DFT results

orthorhombic LaTaO4; PBEsol; ΔE (vs. Pbca phase) -12.88 meV per atom